4H-AlN, N_i by r2SCAN with HSE06 band edges (remark: further charges may be stable) => unpaired electrons (charge +3) 0.00, unpaired electrons (charge +2) 1, unpaired electrons (charge +1) 2, unpaired electrons (charge 0) 1, unpaired electrons (charge -1) 0.00